[TASK] Fe on In's site near the interface of amorphous HfO2 on amorphous In3GaZn2O8, 0.7 Å into the amorphous In3GaZn2O8 from interface 2, at a site bonded to 6 O (remark: one site in one model; the glass itself may hold the carrier; includes a wider rearrangement of the stack): (+1/0) charge transition level above the VBM of amorphous In₃GaZn₂O₈ = 0.61 eV
[HISS] N_O near the a-Al₂O₃/a-In₃GaZn₂O₈ interface, 0.1 Å into the amorphous In3GaZn2O8 from interface 1, at a site bonded to 1 Al + 1 Ga + 1 In (remark: one site in one model; a metastable level in HSE06; the glass itself may hold the carrier; includes a wider rearrangement of the stack; not converged with the cell's size; an unsure charge correction; its depth differs with its charge; the same calculation in HSE06 missed its lab check): (+4/-1) charge transition level above the VBM of amorphous In₃GaZn₂O₈ = 2.60 eV